formula	symmetry	expt.	method	remark	top zone-centre optical mode [cm⁻¹]
Pt2STe	R3m, No. 160	-	LDA	without LO-TO splitting	270
Ga2Al3P4As	Cm, No. 8	-	PET-MAD-S 1.6 (machine-learned potential)	without LO-TO splitting	440
Ga5P4Sb	I-4m2, No. 119	-	PBEsol	without LO-TO splitting	366
Fe4Ni	C2/m	-	EAM (force field)	without LO-TO splitting	370
Zn6SSe5	Cm, No. 8	-	Stillinger-Weber (force field)	without LO-TO splitting	424
YTaO4	P21/c, No. 14	YTaO4 (M fergusonite (monoclinic)): highest zone-centre phonon = 825 cm⁻¹ (Raman-active modes only, Raman spectroscopy)	MACE-MPA-0+D3(BJ) (machine-learned potential)	without LO-TO splitting	846
MnFeNi2	I-4m2, No. 119	-	MEAM (force field)	without LO-TO splitting	267
Zn2SiO4	Pbam, No. 55	-	MACE-MPA-0 (machine-learned potential)	without LO-TO splitting	734
Cs5ClBr4	I4/m, No. 87	-	PET-OMAD-S (machine-learned potential)	without LO-TO splitting	100
Hf3SeS5	P31m	-	PBE+D3(BJ)	without LO-TO splitting	325
In4Te2SeS	Cm, No. 8	-	PET-MAD-S 1.6+D3(BJ) (machine-learned potential)	without LO-TO splitting	259
YScN2	C2/m, No. 12	-	r2SCAN	without LO-TO splitting	623
Ti3WCN	Imm2, No. 44	-	PET-OMat-S (machine-learned potential)	without LO-TO splitting	682
Ta2WCN2	Amm2	-	PET-OMAD-S (machine-learned potential)	without LO-TO splitting	748
Ge5SiP6	Cm, No. 8	-	PET-OMat-S+D3(BJ) (machine-learned potential)	without LO-TO splitting	472
Lu2Pt2BiSb	R3m, No. 160	-	PET-OMAD-S (machine-learned potential)	without LO-TO splitting	149